Simulation summary

amorphous InGaZnO4, In atom (neighbours O at 2.06, 2.07, 2.11 and 2.64 Å; nearest metal Ga at 3.28 Å; 1.91 Å from the defect) with the most spin in its sphere at an O vacancy (charge +1; the missing O was bonded to 2 In and 1 Ga; nearest metals In at 1.9 Å, In at 2.0 Å, Ga at 2.6 Å, Ga at 2.7 Å and In at 3.5 Å) | r2SCAN (remark: not checked against measurements; a learned potential made the glass; this method's Ga and In couplings were 30 to 70% too small in two measured radicals; the isotropic part lacks core polarization) | a_iso(¹¹⁵In): 2782 MHz | ¹¹⁵In A-tensor principal value (smallest by absolute value): 2711 MHz | ¹¹⁵In A-tensor principal value (middle by absolute value): 2711 MHz | strongest principal hyperfine coupling to the indium-115 nucleus: 2923 MHz